First-principles data

According to PBEsol on HSE06 geometries, interstitial silicon (Si_{i}) in beta-Si3N4 (spin-1/2 center with charge -1, near-Cs symmetry) has a total spin population on the N atoms of 0.31 electrons and a total spin population on the Si atoms of 0.69 electrons.